DFT results

Q: What does r²SCAN give for neutral V_C (next to 2 Mo and 4 Ta) in tantalum molybdenum carbide (Ta2Mo4C3) in C2/m (27-atom simulation cell)?
A: The mean outward NN displacement Δr around the defect is -0.002 Å and the largest atomic shift in the host crystal is 0.028 Å.

Q: What does GGA-PBEsol give for neutral V_Co in L10 CoNi (32-atom simulation cell)?
A: The mean outward NN displacement Δr around the defect is -0.017 Å and the largest atomic shift in the host crystal is 0.035 Å.

Task: estimate the r²SCAN result for neutral Pt_Al in RuPtAl2 intermetallic in P4/mmm (32-atom simulation cell).
Answer: mean outward NN displacement Δr around the defect 0.060 Å and largest atomic shift in the host crystal 0.073 Å

Q: What does r²SCAN give for neutral V_Cu (next to 4 Cu, 1 Ni and 7 Pt) in Pt5NiCu6 intermetallic in Immm (36-atom simulation cell)?
A: The mean outward NN displacement Δr around the defect is -0.029 Å and the largest atomic shift in the host crystal is 0.061 Å.

Q: What does r²SCAN give for neutral V_Ni (site 1 of 4) in Hf2Ni9Sn intermetallic in P4/mmm (48-atom simulation cell)?
A: The mean outward NN displacement Δr around the defect is 0.000 Å and the largest atomic shift in the host crystal is 0.073 Å.

Q: What does r²SCAN give for a neutral Co-on-Al antisite (next to 3 Al, 12 Co and 1 Nb) in TaNbCo8Al2 in P3m1 (36-atom cell)?
A: The mean outward NN displacement Δr around the defect is -0.026 Å and the largest atomic shift in the host crystal is 0.138 Å.

Q: What does HSE give for a neutral Te-on-S antisite (site 2 of 2) in Cd6S2SeTe3 in P3m1 (36-atom cell)?
A: The mean outward NN displacement Δr around the defect is 0.217 Å and the largest atomic shift in the host crystal is 0.252 Å.

Task: estimate the r²SCAN result for neutral V_Au (11-fold site) in Au7Cu2 intermetallic in P-62m (27-atom simulation cell).
Answer: mean outward NN displacement Δr around the defect -0.065 Å and largest atomic shift in the host crystal 0.076 Å

Q: What does GGA-PBEsol give for neutral V_Pb (site 1 of 5) in Pb5 Se6 Sn2 Te1 in P1 (28-atom simulation cell)?
A: The mean outward NN displacement Δr around the defect is 0.088 Å and the largest atomic shift in the host crystal is 0.284 Å.

Q: What does r²SCAN give for neutral V_Cu in TiRhCu2 intermetallic in P4/mmm (32-atom simulation cell)?
A: The mean outward NN displacement Δr around the defect is -0.026 Å and the largest atomic shift in the host crystal is 0.174 Å.

Q: What does r²SCAN give for neutral V_Ni (site 2 of 4) in Ni3Fe intermetallic in Cm (32-atom simulation cell)?
A: The mean outward NN displacement Δr around the defect is -0.023 Å and the largest atomic shift in the host crystal is 0.080 Å.

Task: estimate the r²SCAN result for neutral V_Sn (site 2 of 4) in Ge2 S1 Sn4 Te5 in P3m1 (36-atom simulation cell).
Answer: mean outward NN displacement Δr around the defect 0.003 Å and largest atomic shift in the host crystal 0.165 Å